Computed values

According to DFT (PBEsol), the neutral point defect Va_Sb (7-fold site) in Ba7Sb4O (No. 12) (36-atom host supercell) (remark: doubtful) has a net spin moment of the cell of 0.000 μB and a largest spin moment on one atom of 0.000 μB.
At the r2SCAN meta-GGA level, the neutral point defect Va_Ni in Ac2MnNiO6 (No. 12) (40-atom host supercell) shows a net spin moment of the cell of 16 μB and a largest spin moment on one atom of 2.701 μB.
According to r2SCAN meta-GGA, the point defect Zn_In in InGaAl2O6 (No. 160) (1 out of 4) has a net spin moment of the cell of 1 μB and a largest spin moment on one atom of 0.126 μB.
According to PBEsol+SOC, Mo substituting for As (6-fold site) in alpha-As2Te3 (C2/m) (12.5% Mo) has a net spin moment of the cell of 2.99 μB, a largest spin moment on one atom of 2.014 μB and a largest orbital moment on one atom, in size of 0.004 μB.
According to BEEF-vdW, V substituting for Si (site 5 of 5) in 15R-SiC (R3m) (1 in 35) has a net spin moment of the cell of 1.001 μB and a largest spin moment on one atom of 0.924 μB.
At the r2SCAN meta-GGA level, Ag substituting for Ca (site 2 of 2) in two-layer pseudowollastonite (CaSiO3) (C2/c) (1 in 6) shows a net spin moment of the cell of 1 μB and a largest spin moment on one atom of 0.512 μB.
At the TASK level, the point defect Ga_Pb in FrPbF3 (No. 161) (1 out of 6) shows a net spin moment of the cell of 1.004 μB and a largest spin moment on one atom of 0.551 μB.
At the mTASK level, the point defect Pd_Al in YAP (YAlO3) (1 out of 8) shows a net spin moment of the cell of 1 μB and a largest spin moment on one atom of 0.611 μB.
At the DFT (PBEsol) level, Ti substituting for Cu in chalcopyrite CuInS2 (I-42d) (25% Ti) (remark: doubtful: the moment doesn't fit the electron count, so bands are partly filled on this k-mesh) shows a net spin moment of the cell of 1.356 μB and a largest spin moment on one atom of 0.744 μB.
At the r2SCAN meta-GGA level, Ni substituting for Mn in H2MnPCO6 (C2/m) (1 in 4) shows a net spin moment of the cell of 17 μB and a largest spin moment on one atom of 4.488 μB.
At the r2SCAN meta-GGA level, Te substituting for Nb in GdNbO4 (C2/c) (1 in 4) shows a net spin moment of the cell of 29 μB and a largest spin moment on one atom of 6.940 μB.
At the PBEsol+SOC level, the neutral point defect Va_Ge in Mg2GeO4 (No. 70) (28-atom host supercell) shows a net spin moment of the cell of 4 μB, a largest spin moment on one atom of 0.750 μB and a largest orbital moment on one atom, in size of 0.004 μB.
At the r2SCAN meta-GGA level, the point defect Bi_S (site 3 of 3) in wurtzite-stannite Cu2ZnSnS4 (1 out of 16) shows a net spin moment of the cell of 1 μB and a largest spin moment on one atom of 0.198 μB.
At the DFT (PBEsol) level, the point defect O_F (site 3 of 3) in SrCrF5 (No. 15) (1 out of 20) shows a net spin moment of the cell of 11 μB and a largest spin moment on one atom of 2.464 μB.
According to r2SCAN meta-GGA, the point defect Nb_Ga in InGaZnO4 (No. 160) (1 out of 4) (remark: doubtful: the moment doesn't fit the electron count, so bands are partly filled on this k-mesh) has a net spin moment of the cell of 1.306 μB and a largest spin moment on one atom of 0.655 μB.
According to DFT-LDA, the point defect S_I in AlSeI (No. 12) (1 out of 12) (remark: doubtful) has a net spin moment of the cell of 0.279 μB and a largest spin moment on one atom of 0.086 μB.
At the r2SCAN+rVV10 level, the point defect Ta_Pb (site 1 of 2) in Pb3O4 (No. 55) (1 out of 12) (remark: doubtful) shows a net spin moment of the cell of 0.333 μB and a largest spin moment on one atom of 0.062 μB.
At the mTASK level, the point defect Er_Al (site 2 of 4) in Al6N5As (No. 146) (1 out of 12) shows a net spin moment of the cell of 3 μB and a largest spin moment on one atom of 2.841 μB.
At the DFT (PBEsol) level, the point defect Nb_Ga in Ga2Te5 (No. 87) (12.5% Nb-doped) shows a net spin moment of the cell of 1.927 μB and a largest spin moment on one atom of 1.173 μB.
According to r2SCAN meta-GGA, the point defect Al_Ge in Cr4InGeC2 (No. 187) (1 out of 4) (remark: doubtful: the cells may be in different spin or electronic states, so their differences needn't come from the stated change) has a net spin moment of the cell of 21.29 μB.
At the revTPSS level, the point defect Nb_Sn in BaB2SnO6 (No. 148) (1 out of 4) shows a net spin moment of the cell of 1 μB and a largest spin moment on one atom of 0.737 μB.
At the PBEsol+D3(BJ) level, the point defect Se_Ga in spinel ZnGa2O4 (1 out of 8) shows a net spin moment of the cell of 1 μB and a largest spin moment on one atom of 0.501 μB.
According to DFT (PBEsol), the neutral point defect Va_Ca (site 2 of 2) in Ca2RuAgO6 (No. 146) (40-atom host supercell) has a net spin moment of the cell of 2 μB and a largest spin moment on one atom of 0.363 μB.
According to r2SCAN meta-GGA, the point defect Pd_Cu in chalcopyrite CuAlSe2 (1 out of 16) has a net spin moment of the cell of 1 μB and a largest spin moment on one atom of 0.473 μB.
According to r2SCAN+rVV10, the neutral point defect Li_i in rhombohedral LaCoO3 (40-atom host supercell) (remark: doubtful: the moment doesn't fit the electron count, so bands are partly filled on this k-mesh) has a net spin moment of the cell of 13.99 μB and a largest spin moment on one atom of 2.822 μB.
According to DD-RSH-CAM, the point defect S_Cl in RhTe6Cl3 (No. 167) (1 out of 12) (remark: doubtful) has a net spin moment of the cell of 1 μB.
According to DFT-LDA, the neutral point defect Va_Na (site 1 of 2) in KNa2YI6 (No. 146) (30-atom host supercell) (remark: doubtful: the moment doesn't fit the electron count, so bands are partly filled on this k-mesh) has a net spin moment of the cell of 0.873 μB and a largest spin moment on one atom of 0.131 μB.
According to HSE06+D3(BJ), the point defect Br_Se (site 3 of 4) in In3GaSe4 (No. 160) (1 out of 16) (remark: doubtful: a missing or small moment may come from starting with too little spin, or none) has a net spin moment of the cell of 0.000 μB and a largest spin moment on one atom of 0.000 μB.
At the optPBE-vdW level, the point defect Sb_Ge (site 2 of 2) in Co2Ge3O8 (No. 12) (1 out of 6) shows a net spin moment of the cell of 11.03 μB and a largest spin moment on one atom of 2.465 μB.
At the PBEsol+U level, the neutral point defect Ra_i in RaMnTeO6 (No. 149) (27-atom host supercell) (remark: doubtful: the moment doesn't fit the electron count, so bands are partly filled on this k-mesh) shows a net spin moment of the cell of 9.445 μB and a largest spin moment on one atom of 3.296 μB.
At the r2SCAN meta-GGA level, the point defect Ge_V (5-fold site) in LiV3O8 (No. 11) (1 out of 12) shows a net spin moment of the cell of 1 μB and a largest spin moment on one atom of 0.795 μB.
According to r2SCAN meta-GGA, the neutral point defect O_i in orthorhombic perovskite YbCrO3 (40-atom host supercell) (remark: 4f levels left out; 4f moments left out) has a net spin moment of the cell of 24 μB and a largest spin moment on one atom of 2.830 μB.